Crystal; Case; Method; Remark; Transition level above valence band of Si (+1/0) [eV]
an O vacancy near the interface of SiO2 on Si(110); 0.2 Å into the amorphous SiO2 from interface 1, at a site bonded to 2 Si; TASK; "one site in one model; one charge is only metastable; the same calculation in HSE06 missed its lab check"; -2.12